Formula; Space group; System; Functional; Remark; Result
alpha-quartz silica; P3221; As(Si)–Al(Si) center, charge -1, spin 1/2, about C1 symmetry, nucleus: O with 1 As at 1.69 Å and 1 Al at 1.75 Å, 1.69 Å from the atom with the most spin; r2SCAN on HSE06 geometries; "this charge is never the stable one; in a test radical the isotropic part was over 25% off the all-electron value"; "a_iso(¹⁷O) -20.5 MHz; axial component of the ¹⁷O hyperfine tensor, (A∥ − A_iso)/2 -11.7 MHz"
amorphous InGaZnO4; -; "O atom (bonded to 2 In and 2 Zn; 3.59 Å from the defect) at an O vacancy holding two H (charge +2; as one H on metal and a hydroxyl; the missing O was bonded to 3 In; nearest metals In at 2.0 Å, In at 2.1 Å, In at 2.3 Å, Zn at 3.1 Å and In at 3.2 Å)"; r²SCAN; "not checked against measurements; a learned potential made the glass; without the cell's charged background, about 0.2 eV higher per unit of positive charge; with the core hole its sign may differ"; "initial-state O 1s binding energy relative to the average for oxygen in the defect-free film 0.06 eV; O 1s BE shift (initial state only, same atom, defective minus pristine) -0.01 eV"